DFT results

Compound & Symmetry & Functional & Remark & ΔE_mix vs. P63/mmc SiO2 and P63/mmc SnO2 [meV/atom] \\
\hline
ordered Sn0.5Si0.5O2 & P63mc & MACE-MPA-0 (machine-learned potential) & doubtful: the cell and its end members may not have kept one structure & 36.65 \\